DFT results

Task: estimate the PBEsol result for NaBiZrTiO6 (space group Cm) (remark: doubtful).
Answer: effective mass of electrons 2.27 m_e

Q: What does SCAN give for pyrophanite (manganese(II) titanate) (uniaxial [0001] strain of -1%) (remark: doubtful)?
A: The effective mass of electrons is 2.71 m_e.

Task: estimate the LDA result for ScTlMo2O8 (space group P-3m1) (remark: doubtful).
Answer: effective mass of electrons 1.28 m_e

Task: estimate the rSCAN result for MgPbZn3S5 (space group R3m) (keeping the MgCdZn3S5 lattice).
Answer: effective mass of electrons 1.06 m_e

Q: What does PBEsol give for Ga3InN4 (space group Cm)?
A: The effective mass of electrons is 0.12 m_e.

Q: What does PBE give for HfGeSi4N8 (space group I-4)?
A: The effective mass of electrons is 0.56 m_e.

Task: estimate the PBE+D4 result for CdHg2Te3 (space group C2) (+1.5% [100] uniaxial strain, lateral dimensions fixed).
Answer: effective mass of electrons 0.35 m_e

Task: estimate the PBE+U result for PbSrTi2O6 (space group P4mm) (remark: doubtful).
Answer: effective mass of electrons 0.80 m_e

Q: What does GLLB-SC give for PbSnO3 (space group Amm2)?
A: The effective mass of electrons is 0.31 m_e.

Q: What does vdW-DF-C09 give for LiSiNO (space group Pca2_1) (uniaxial [010] strain of -3.6%)?
A: The effective mass of electrons is 0.48 m_e.

Task: estimate the GLLB-SC result for CdZnS2 (space group P3m1) (+4.5% biaxial strain in (0001), no Poisson relaxation).
Answer: effective mass of electrons 0.17 m_e

Task: estimate the optB88-vdW result for Cd3ZnS4 (space group Cm) (uniaxial [100] strain of -2.4%).
Answer: effective mass of electrons 0.13 m_e